DFT results

Compound  Space group  System  Theory  Remark  Result
alpha-cristobalite silicon(IV) oxide  P4$_1$2$_1$2  biaxially strained by +3.6% in the (001) plane  PBEsol  -  (001) out-of-plane strain 1.413 %
monoclinic Li$_2$HfO$_3$ (lithium metahafnate)  C2/c  -  PBE  doubtful  directionally averaged hole effective mass (harmonic mean) 1.232 m₀